First-principles data

MACE-MPA-0 (machine-learned potential) predicts that Eu₂ZrTiO₆ (space group P4/mmm) has a lowest optical phonon at the zone centre (negative if imaginary) of -107.2 cm⁻¹.
PW91 gives alpha-titanium a lowest optical phonon at the zone centre (negative if imaginary) of 130.5 cm⁻¹.
MACE-MPA-0 (machine-learned potential) predicts that NbRuMo (space group P3m1) has a lowest optical phonon at the zone centre (negative if imaginary) of 93.09 cm⁻¹.
PET-OMat-S (machine-learned potential) predicts that Ti₄C₃N (space group Pm-3m) has a lowest optical phonon at the zone centre (negative if imaginary) of 287.4 cm⁻¹.
GGA-PBE gives In₂GaAlO₆ (space group P-6m2) (uniaxial strain ∥ [0001]: +0.8%) a lowest optical phonon at the zone centre (negative if imaginary) of 84.54 cm⁻¹, a mean electronic relative permittivity of 4.301 and a long-wavelength refractive index (mean over directions) of 2.074.
PET-MAD-S 1.6 (machine-learned potential) predicts that CaAgAs (space group P-62m) (+1.6% equibiaxial strain in (0001), other strain components zero) has a lowest optical phonon at the zone centre (negative if imaginary) of 66.02 cm⁻¹.
GGA-PBE gives Hf3TiO8 (space group I-42m) a lowest optical phonon at the zone centre (negative if imaginary) of 51.12 cm⁻¹.
PET-MAD-S 1.6 (machine-learned potential) predicts that WRu₃N₄ (space group P-3m1) has a lowest optical phonon at the zone centre (negative if imaginary) of -85.38 cm⁻¹.